First-principles data

Au$_4$LaCa$_3$ (space group Im-3m, cubic), neutral gold vacancy defect (Vac$_{Au}$), 32-atom cell, chemical potentials of the pure elements; DFT-PBEsol; E$_f$ 1.49 eV
Pd$_7$Ta (space group C2/m, monoclinic), neutral palladium vacancy defect (Vac$_{Pd}$) (next to 10 Pd and 2 Ta), 32-atom host supercell, Pd-rich regime; DFT (r2SCAN); E$_f$ 1.91 eV
TiPbO$_3$ (space group P2$_1$/m, monoclinic), neutral oxygen vacancy defect (Vac$_{O}$) (2-fold site), 30-atom cell, chemical potentials of the pure elements; hybrid DFT (HSE06); E$_f$ 4.53 eV
Sc4TiN5 (space group I4/mmm), neutral Sc vacancy (site 1 of 2), 50-atom cell, from the pure elements; hybrid DFT (HSE06) (remark: doubtful: it includes the strain energy of another functional's geometry); E$_f$ 6.19 eV
Zr$_2$Y$_2$N$_3$ (space group P-1, triclinic), neutral zirconium-on-yttrium antisite (Zr$_{Y}$), 35-atom cell, chemical potentials of the pure elements; BEEF-vdW (remark: doubtful: it includes the strain energy of another functional's geometry); E$_f$ 0.03 eV
AlScN$_2$ (space group Pm, monoclinic), neutral aluminum vacancy defect (Vac$_{Al}$) (site 1 of 4), 32-atom cell, chemical potentials of the pure elements; DFT (r2SCAN) (remark: doubtful); E$_f$ 8.91 eV
Y$_2$SSe$_2$ (space group Immm, orthorhombic), neutral selenium-on-sulfur antisite (Se$_{S}$), 35-atom cell, chemical potentials of the pure elements; PET-MAD-S 1.6 (machine-learned potential); E$_f$ 0.39 eV
WMoSSe2Te (space group P3m1), neutral S-on-W antisite (next to 6 Se), 48-atom cell, from the pure elements; MS0 (remark: doubtful: it includes the strain energy of another functional's geometry); E$_f$ 5.66 eV
Ti2Mo2S5Te3 (space group P3m1), neutral S vacancy (site 4 of 5), 36-atom cell, from the pure elements; rVV10; E$_f$ 3.12 eV
AuMn$_2$N (space group R-3m, rhombohedral), neutral manganese vacancy defect (Vac$_{Mn}$), 28-atom cell, chemical potentials of the pure elements; MACE-MPA-0 (machine-learned potential); E$_f$ 0.98 eV
CuSr$_2$Ba (space group R3m, rhombohedral), neutral strontium-on-barium antisite (Sr$_{Ba}$), 28-atom cell, chemical potentials of the pure elements; r2SCAN+rVV10; E$_f$ 0.00 eV
MgIn2 (space group I4/mmm), neutral Mg-on-In antisite, 27-atom cell, Mg-rich; AM05 (remark: doubtful: it includes the strain energy of another functional's geometry); E$_f$ -0.26 eV
Ga$_7$Zn$_5$La (space group C2, monoclinic), neutral lanthanum-on-gallium antisite (La$_{Ga}$) (next to 7 Ga, 1 La and 6 Zn), 26-atom cell, chemical potentials of the pure elements; PET-OMAD-S (machine-learned potential); E$_f$ -0.63 eV
Hf$_6$O (space group P-31m, trigonal), neutral hydrogen at an interstitial site (H$_{i}$), 28-atom host supercell, Hf-rich regime; MACE-MPA-0 (machine-learned potential); E$_f$ -0.44 eV
ZrCoGa2 (space group Cmcm), neutral N interstitial, 32-atom cell, from the pure elements; DFT-PBEsol; E$_f$ 0.09 eV
Pd$_9$Ti$_2$Ge (space group P4/mmm, tetragonal), neutral germanium vacancy defect (Vac$_{Ge}$), 48-atom cell, chemical potentials of the pure elements; hybrid DFT (HSE06) (remark: doubtful: it includes the strain energy of another functional's geometry); E$_f$ 2.11 eV
ZrBr2I2 (space group P-1), neutral Br vacancy, 30-atom cell, from the pure elements; r2SCAN+rVV10 (remark: doubtful: it includes the strain energy of another functional's geometry); E$_f$ 2.92 eV
Ca2Pt3Cu (space group R-3m), neutral Ca vacancy, 24-atom cell, from the pure elements; DFT (r2SCAN); E$_f$ 2.15 eV
Zn$_5$MgS$_4$Se$_2$ (space group Cm, monoclinic), neutral selenium-on-zinc antisite (Se$_{Zn}$) (site 5 of 5), 24-atom cell, chemical potentials of the pure elements; DFT (r2SCAN); E$_f$ 4.19 eV
Al$_2$RuHf$_6$ (space group P-62m, hexagonal), neutral hafnium vacancy defect (Vac$_{Hf}$) (13-fold site), 27-atom cell, chemical potentials of the pure elements; hybrid DFT (HSE06) (remark: doubtful: it includes the strain energy of another functional's geometry); E$_f$ 3.21 eV
ZnRu$_4$Hf$_5$ (space group P4/mmm, tetragonal), neutral zinc vacancy defect (Vac$_{Zn}$), 40-atom cell, chemical potentials of the pure elements; DFT-PBEsol; E$_f$ 1.68 eV
YNa$_2$KI$_6$ (space group R3, rhombohedral), neutral hydrogen at an interstitial site (H$_{i}$), 30-atom cell, chemical potentials of the pure elements; DFT (r2SCAN); E$_f$ 2.00 eV
Li$_2$H$_4$O$_2$BrI (space group Pmm2, orthorhombic), neutral hydrogen vacancy defect (Vac$_{H}$) (site 1 of 2), 40-atom cell, chemical potentials of the pure elements; LAK (remark: doubtful: it includes the strain energy of another functional's geometry); E$_f$ 2.18 eV
ZnHgCd$_4$Te$_6$ (space group Cm, monoclinic), neutral zinc-on-cadmium antisite (Zn$_{Cd}$) (site 2 of 4), 36-atom cell, chemical potentials of the pure elements; SCAN+rVV10 (remark: doubtful: it includes the strain energy of another functional's geometry); E$_f$ 0.19 eV